{"formula": "WSn₃Te₂S₂Se₄", "sg": "Pm, #6", "xc": "r2SCAN+rVV10", "electronic DOS in a window of about ±0.4 eV centered on the Fermi energy [states/eV per atom]": 0.260}
{"formula": "Sn₃Cu₈", "sg": "C2/m, #12", "case": "keeping the Ag₈Sn₃ lattice", "xc": "HSE06 hybrid DFT", "electronic DOS in a window of about ±0.4 eV centered on the Fermi energy [states/eV per atom]": 0.240}
{"formula": "AlZnIr₂", "sg": "P4/mmm, #123", "xc": "GGA-PBEsol", "remark": "doubtful", "electronic DOS in a window of about ±0.4 eV centered on the Fermi energy [states/eV per atom]": 0.311}
{"formula": "SnTi₄Se₁₀", "sg": "P3̄m1, #164", "xc": "r2SCAN+D3(BJ)", "electronic DOS in a window of about ±0.4 eV centered on the Fermi energy [states/eV per atom]": 0.268}
{"formula": "Zn₂Au₂Ba₃P₄", "sg": "P3̄m1, #164", "xc": "optB88-vdW", "electronic DOS in a window of about ±0.4 eV centered on the Fermi energy [states/eV per atom]": 0.153}
{"formula": "NbZr₃Sb₂As₂", "sg": "P6̄m2, #187", "xc": "rMS-RPBEl", "electronic DOS in a window of about ±0.4 eV centered on the Fermi energy [states/eV per atom]": 0.421}
{"formula": "NiPt₂Mg", "sg": "P4/mmm, #123", "case": "opposite spins on successive (001) layers", "xc": "HSEsol", "electronic DOS in a window of about ±0.4 eV centered on the Fermi energy [states/eV per atom]": 0.331, "largest local magnetic moment (spin contribution) [Bohr magnetons]": 1.240}
{"formula": "V₂W₂STe₇", "sg": "P3m1, #156", "case": "(0001)-plane biaxial strain: +2%, cell clamped out of plane", "xc": "r2SCAN+rVV10", "electronic DOS in a window of about ±0.4 eV centered on the Fermi energy [states/eV per atom]": 0.235, "DOS spin polarization near E_F [%]": 25.72, "largest local magnetic moment (spin contribution) [Bohr magnetons]": 1.267, "strain energy E_s [meV per atom]": 8.931, "average in-plane stress (σ_xx + σ_yy)/2 (tensile > 0) [GPa]": 2.831}
{"formula": "NpB₂Ge", "sg": "R3̄m, #166", "xc": "PBEsol+SOC", "electronic DOS in a window of about ±0.4 eV centered on the Fermi energy [states/eV per atom]": 1.367, "largest local magnetic moment (spin contribution) [Bohr magnetons]": 2.997, "maximum absolute local orbital moment [Bohr magnetons]": 3.135}
{"formula": "Sn6Ge7Pb3", "sg": "Pm", "case": "at 1 GPa", "xc": "r2SCAN+rVV10", "electronic DOS in a window of about ±0.4 eV centered on the Fermi energy [states/eV per atom]": 0.181}
{"formula": "In₄Au₅AgSb₄", "sg": "P1̄, #2", "xc": "r2SCAN meta-GGA", "electronic DOS in a window of about ±0.4 eV centered on the Fermi energy [states/eV per atom]": 0.367}
{"formula": "Mn₄WTi", "sg": "P3̄m1, #164", "xc": "HSE06 hybrid DFT", "electronic DOS in a window of about ±0.4 eV centered on the Fermi energy [states/eV per atom]": 0.821}
{"formula": "VHf₂TiO₈", "sg": "C222, #21", "case": "+1% (100) biaxial strain", "xc": "r2SCAN meta-GGA", "remark": "doubtful", "electronic DOS in a window of about ±0.4 eV centered on the Fermi energy [states/eV per atom]": 0.115, "strain energy E_s [meV per atom]": 1.628}
{"formula": "Fe2CoMn3", "sg": "P2/m", "case": "at 4 GPa", "xc": "HSE12s", "electronic DOS in a window of about ±0.4 eV centered on the Fermi energy [states/eV per atom]": 0.325, "largest local magnetic moment (spin contribution) [Bohr magnetons]": 3.850}
{"formula": "Ag₃Te₆BrCl₂", "sg": "P1, #1", "case": "6 GPa", "xc": "GGA-PBEsol", "remark": "doubtful: the average over energy may be far from the value at the Fermi level itself, and can even change the other way", "electronic DOS in a window of about ±0.4 eV centered on the Fermi energy [states/eV per atom]": 0.240}
{"formula": "ordered Ge₁.₂₅Si₁.₇₅C", "sg": "Pm, #6", "case": "+2% strain applied along the [001] axis", "xc": "GFN1-xTB (tight binding)", "electronic DOS in a window of about ±0.4 eV centered on the Fermi energy [states/eV per atom]": 0.097}
{"formula": "Pt₂MnZr", "sg": "Pmmm, #47", "case": "+0.5% (001) biaxial strain", "xc": "GGA-PBEsol", "remark": "not the ground state", "electronic DOS in a window of about ±0.4 eV centered on the Fermi energy [states/eV per atom]": 0.852, "largest local magnetic moment (spin contribution) [Bohr magnetons]": 2.743, "strain energy E_s [meV per atom]": 0.589, "average in-plane stress (σ_xx + σ_yy)/2 (tensile > 0) [GPa]": 1.192}
{"formula": "Co₈W₂NbTa", "sg": "P3m1, #156", "xc": "vdW-DF-cx", "electronic DOS in a window of about ±0.4 eV centered on the Fermi energy [states/eV per atom]": 1.490}
{"formula": "Mn3Cr5Fe3Si5", "sg": "R3m", "case": "-1.5% biaxial strain in the (0001) plane", "xc": "r2SCAN+rVV10", "remark": "doubtful: the cells may be in different spin or electronic states, so their differences needn't come from the stated change", "electronic DOS in a window of about ±0.4 eV centered on the Fermi energy [states/eV per atom]": 0.520}
{"formula": "Pt₃NbS₈", "sg": "P3̄m1, #164", "case": "+3.6% (0001) biaxial strain", "xc": "DFT-LDA", "electronic DOS in a window of about ±0.4 eV centered on the Fermi energy [states/eV per atom]": 0.274}
{"formula": "Bi₄Cd₃MgCu₄", "sg": "P4̄3m, #215", "xc": "GGA-PBEsol", "electronic DOS in a window of about ±0.4 eV centered on the Fermi energy [states/eV per atom]": 0.314}
{"formula": "Ni₂CoWMoSi₄", "sg": "C2, #5", "case": "16 GPa", "xc": "r2SCAN meta-GGA", "electronic DOS in a window of about ±0.4 eV centered on the Fermi energy [states/eV per atom]": 0.423}
{"formula": "NiPt₂Ta₃", "sg": "P2₁/m, #11", "case": "keeping the Zr₃Pt₂Ni lattice", "xc": "TM", "electronic DOS in a window of about ±0.4 eV centered on the Fermi energy [states/eV per atom]": 0.858}
{"formula": "C₁₈H₈N₄Te₂", "sg": "C2/m, #12", "case": "1 GPa", "xc": "PBEsol+D3(BJ)", "electronic DOS in a window of about ±0.4 eV centered on the Fermi energy [states/eV per atom]": 0.161}